Calculated properties

chalcopyrite zinc germanium phosphide by revTPSS => direction-averaged hole mass m_h (harmonic mean) 0.198 m₀ [experiment: hole mass = 0.5 m_e (chalcopyrite)]
stishovite (SiO2) (P42/mnm), at 16 GPa by TASK => direction-averaged hole mass m_h (harmonic mean) 1.011 m₀
lime (calcium oxide), under uniaxial strain of +1.6% in the [111] direction, other dimensions fixed by rev-vdW-DF2 => direction-averaged hole mass m_h (harmonic mean) 0.843 m₀, strain energy per atom 2.381 meV/atom, uniaxial stress (tension positive) 3.386 GPa
zinc blende aluminum phosphide (F-43m), under 2 GPa by GGA-PBEsol => direction-averaged hole mass m_h (harmonic mean) 0.347 m₀, G_VRH 45.85 GPa, isotropic Young's modulus in the Voigt–Reuss–Hill (VRH) scheme 118.5 GPa, C11 135.7 GPa, C12 74.70 GPa
cubic LiF (lithium fluoride) (Fm-3m), +0.5% equibiaxial strain in (111) by GGA-PBE (remark: doubtful) => direction-averaged hole mass m_h (harmonic mean) 2.422 m₀
trigonal Au3CsTe2 (P-3m1) by SCAN => direction-averaged hole mass m_h (harmonic mean) 0.719 m₀
rhombohedral ordered Sc0.5In0.5N (R3m) by MS2 => direction-averaged hole mass m_h (harmonic mean) 0.908 m₀
rhombohedral NaN3 (sodium azide) (R-3m), under 2.5 GPa by r²SCAN => direction-averaged hole mass m_h (harmonic mean) 1.973 m₀
tetragonal Ba2BeN2 (I4/mmm) by PBE+D4 => direction-averaged hole mass m_h (harmonic mean) 0.873 m₀
rock salt calcium selenide (Fm-3m) by optB88-vdW => direction-averaged hole mass m_h (harmonic mean) 0.396 m₀
w-BN (P63mc), +1.5% shear strain between [11-20] and [0001] by AM05 => direction-averaged hole mass m_h (harmonic mean) 0.688 m₀, strain energy per atom 1.378 meV/atom, shear stress 4.976 GPa
tetragonal ordered Mg0.5Hg0.5S (P-4m2), under uniaxial strain of -3% in the [001] direction, other dimensions fixed by RPBE+SOC => direction-averaged hole mass m_h (harmonic mean) 0.413 m₀
antifluorite lithium telluride (Fm-3m) by mBJ => direction-averaged hole mass m_h (harmonic mean) 0.586 m₀
LiBaAs (P-6m2) by DFT-LDA => direction-averaged hole mass m_h (harmonic mean) 0.135 m₀
rhombohedral BeSe2Zn (R3m), +0.5% equibiaxial strain in (0001) by GGA-PBEsol => direction-averaged hole mass m_h (harmonic mean) 0.325 m₀, strain energy per atom 0.383 meV/atom, mean biaxial stress (tension positive) 0.716 GPa
wurtzite beryllium sulfide by LDA (VWN) => direction-averaged hole mass m_h (harmonic mean) 0.572 m₀